DFT results

Formula, Symmetry, Case, Method, Remark, Result
Zn2In2S5, R3m, -, r²SCAN+rVV10, -, "vacuum level shift ΔE_vac across the layer 3.68 eV; single-layer thickness (outermost atoms, center to center) 12.62 angstrom; single-layer strain on separation from the parent crystal -0.4 %; interlayer d-spacing of the bulk 15.16 angstrom; minimum interlayer atom–atom distance 3.32 angstrom"
Ca3 Fe3 N5, No. 2, "(10-1) slab, terminated by Ca over Fe", DFT-r2SCAN, -, atom-projected moment m of the Fe atoms closest to the surface 1.81 Bohr magnetons
K2Be(SeO4)2·2H2O, No. 14, "(110) slab, terminated by OH (out of O3H3) over H (out of SeH), O (out of O2H), OH (out of O2H), Se (out of SeH), O2H2 (out of O3H3) and 2 O, from the bulk band edges", DFT-r2SCAN, -, ionization energy 7.62 eV
Ag2 Be1 S4 Si1, No. 82, "(112) slab, terminated by a half layer of S over 2 S and Ag2BeSi, from the bulk band edges", DFT-r2SCAN, -, EA 3.87 eV
strontium triarsenide (SrAs3), No. 12, "(001) slab, terminated by Sr over As", r²SCAN+rVV10, -, outward relaxation of surface Sr atoms relative to the slab center -0.32 angstrom
sapphire (aluminum oxide), -, (Ca_Al–V_O) defect complex, PBE0, -, double donor level (+2/+1) above E_v 0.77 eV; donor level (+1/0) above E_v 4.40 eV; acceptor level (0/−1) above E_v 5.33 eV
Bi2 Mg4 O9, No. 165, Sn_Bi defect, r²SCAN with HSE06 band edges, further charges may be stable, number of unpaired electrons per defect of charge 0 1; number of unpaired electrons per defect of charge -1 0.00
niobium tin carbide MAX phase, No. 194, -, DFT-r2SCAN, -, V/N 15.9 A^3/atom
platinum diselenide (PtSe2), No. 166, "(0001) slab, terminated by Se over Pt, Se and Se, from the bulk band edges", DFT-HSE06, -, EA 4.65 eV
Zr5C3N2, R-3m, "(10-11) surface, ending in C over Zr, N, Zr and Zr and, on the other side, ending in N over Zr, C, C, Zr and Zr", DFT-r2SCAN, -, averaged surface energy E_surf 3.22 J/m^2; isotropic part of the mean tensile surface stress 0.0 N/m
Br3 In1 Mg1, No. 62, "(101) slab, terminated by In over Br, In, 2 Br and Mg, from the bulk band edges", r²SCAN+rVV10, -, ionization energy 4.94 eV
Zr5Ge2.25Sb0.75, No. 193, randomly mixed alloy, DFT-r2SCAN, -, heat of formation -0.84 eV per atom